Simulation summary

| Formula | Space group | System | Method | Remark | Result |
|---|---|---|---|---|---|
| In₃P₂As(010) surface | Cc | film 6.3 angstroms in thickness | MVS | - | E_vac − E_VBM 5.6 eV |
| Ba₂ZnO₃ | C2/c | point defect Lu_{Ba} (site 1 of 2), 1 of 8 replaced | r2SCAN meta-GGA | - | a 5.848 angstrom; lattice parameter b 11.37 angstrom; lattice parameter c 12.32 angstrom; average of the 6 shortest interatomic distances from the doping site 2.375 angstrom; relative variation of the volume per atom -2.086 % |
| SrIr₂SnSb(100) surface | P4/nmm | film 4.4 angstroms in thickness | HSE06 hybrid DFT | - | computed Eg 0.0 eV |
| Fe4Zn3 | - | (001) film, about 10 Å thick ({100} on the underlying cubic axes), with Ag for the outermost Zn | WC | - | density of states within about 0.2 eV of the Fermi energy 0.854 states/eV per atom; DOS spin polarization near EF -32.46 %; maximum local spin moment 2.505 μB |
| HfPd2Ag | P4/mmm | (110) surface, 7.2 Å film | HSE12s | doubtful | density of states within about 0.2 eV of the Fermi energy 0.385 states/eV per atom |
| In₆P₃AsSb₂ | Pm | point defect Si_{P} (site 2 of 3), 1 of 6 replaced | SOGGA | - | substitution energy 1.1 eV |
| Ga₂AlAs₃(101̄0) surface | P31m | film 6.0 angstroms in thickness | HSE06 hybrid DFT | - | surface energy σ 0.7 J m-2 |
| CaOCl | C2/m | - | vdW-DF-C09 | without LO-TO splitting | top zone-centre optical mode 860 cm⁻¹ |
| RuNi₆Zn | P4/mmm | point defect V_{Ni}⁰ (next to 8 Ni, 2 Ru and 2 Zn), 32-atom cell, chemical potentials of the pure elements | PET-OMat-S (machine-learned potential) | - | formation enthalpy 1.5 eV |
| SnGe₂(001) surface | I4₁/amd | 4.5-Å-thick slab passivated with hydrogen | r2SCAN meta-GGA | - | conduction band minimum below the vacuum level 2.8 eV |
| Bi₃AsTe₃(010) surface | P2₁/m | film 8.6 angstroms in thickness | HSE06 hybrid DFT | - | conduction band minimum below the vacuum level 4.6 eV |
| Cs₄AuHCl₂ | P2/m | point defect Se_{Cl} (site 1 of 2), 1 of 8 replaced | TASK | - | total magnetic moment per cell 1.005 μB |
| H6SeSBr2 | R3m | - | PBEsol+D3 | doubtful: it relaxed to a cell whose proportions differ from the given one's by over 8% | volume per atom 14 Å^3/atom |
| Pd₃Cu(0001) surface | P6₃/mmc | film 4.4 angstroms in thickness | DFT-LDA | - | electron work function 5.5 eV |
| stannite-type Cu₂ZnSiTe₄ | - | point defect Sb_{Cu}, 1 of 8 replaced | DFT-LDA | - | computed energy gap between occupied and unoccupied states 0.000 eV |
| Sc4C2SbP | P-6m2 | neutral Sb-on-P antisite, 32-atom cell | r2SCAN+SOC | - | density of states within about 0.4 eV of the Fermi energy 0.235 states/eV per atom |